Simulation summary

SnO, sheet, +4% uniaxial strain in its plane, at right angles to a shortest lattice vector by HSE06@PBE → electron affinity 2.7 eV
cubic RbCdF<sub>3</sub> (space group Pm-3m), -1.5% equibiaxial strain in (110) by HSE06@PBE → theoretical smallest direct gap 6.637 eV